First-principles data

crystal & space group & functional & optical absorption per unit volume of a small spherical particle in water between 400 and 700 nm [μm²/μm³] & optical absorption per unit volume of a small spherical particle in water between 700 and 1350 nm [μm²/μm³] \\
\hline
Hf$_{3}$NiAu$_{2}$Zn$_{3}$ & P$\bar{6}$2m, #189 & DFT-r2SCAN & 15 & 4.8 \\
SrMgAgAu & R3m, #160 & DFT-r2SCAN & 37 & 5.6 \\
Ta$_{3}$Ni$_{20}$B$_{6}$ & Fm$\bar{3}$m, #225 & DFT-r2SCAN & 12 & 3.8 \\
Bi2Ge3S6 & R3m & r2SCAN+rVV10 & 8.0 & 2.6 \\
CaRhSi$_{3}$ & I4mm, #107 & DFT-r2SCAN & 17 & 4.7 \\
CaLaPtZn & Amm2, #38 & DFT-r2SCAN & 28 & 4.8 \\
Co3Rh2 & C2/m & DFT-r2SCAN & 11 & 3.5 \\
CaIn$_{6}$Sn$_{2}$ & P$\bar{3}$m1, #164 & DFT-r2SCAN & 6.5 & 1.6 \\
Mg$_{4}$GaSn & C2/m, #12 & DFT-r2SCAN & 6.4 & 2.9 \\
Zn$_{3}$In$_{3}$Ga$_{8}$ & Immm, #71 & DFT-r2SCAN & 3.9 & 1.2 \\
LaNiAl$_{11}$ & C2/m, #12 & DFT-r2SCAN & 8.5 & 1.9 \\
LaPdZn$_{2}$In & Imm2, #44 & DFT-r2SCAN & 22 & 5.4 \\
Sc$_{3}$Ru$_{2}$Ge & P4/mmm, #123 & DFT-r2SCAN & 14 & 4.2 \\
Li$_{4}$Pt$_{2}$AlGe & P$\bar{4}$m2, #115 & DFT-r2SCAN & 41 & 2.1 \\
Zr$_{3}$GaC$_{2}$ & P6$_{3}$/mmc, #194 & DFT-r2SCAN & 15 & 6.3 \\
Fe$_{5}$Co$_{2}$ & I4/mmm, #139 & DFT-r2SCAN & 15 & 5.4 \\